Computed values

[r2SCAN] orthorhombic IrSr2Ge (space group Amm2): nearest-neighbour Ir–Ge distance = 2.41 Å, nearest-neighbour Sr–Ge distance = 3.18 Å, nearest-neighbour Sr–Ir distance = 3.19 Å
[r2SCAN] monoclinic Pt6RhRu2 (space group C2/m): reflectivity at 450 nm = 74 %, reflectivity at 550 nm = 77 %, reflectivity at 633 nm = 80 %, reflectivity at 650 nm = 80 %
[r2SCAN] orthorhombic Al5PtSc6 (space group Cmmm): DOS at E_F = 0.54 per eV per atom
[r2SCAN+rVV10] monoclinic C15H10F5NO (space group Cc): electron band mass = 37.00 m_0
[r2SCAN] tetragonal Bi2LaO4Te (space group P4/mmm): DOS at E_F = 0.14 per eV per atom
[r2SCAN] orthorhombic Au2RuMg8 (space group Immm): worst-axis ρ_0λ = 37.9 ×10⁻¹⁶ Ω m²
[r2SCAN+U] monoclinic MoWMnO6 (space group Pc): second-order elastic constant C46 = -0.2 GPa
[r2SCAN+rVV10] rhombohedral RuCsCl6 (space group R-3m): formation energy per atom = -1.18 eV per atom